First-principles data

| formula | case | functional | remark | E_B(Hf 4f7/2) (adsorbate-free surface E_vac = 0, calibrated to one experimental line) [eV] |
|---|---|---|---|---|
| bare monoclinic HfO2(-111) | surface Hf atom (bonded to 6 O, and to N of the adsorbate; 0.9 Å below the adsorbate-free surface's top heavy atom) beside the adsorbed product of the step SiH2(NEt2)2 → SiH2(NEt2)* + NEt2*, coverage 0.76 per nm² | r2SCAN ΔSCF on r2SCAN+rVV10 geometries | its lab check passed, but had no case like this; its calibration, in a metal, may not carry over; the product may have lower forms; less sure for a transition metal in a compound | 21.88 |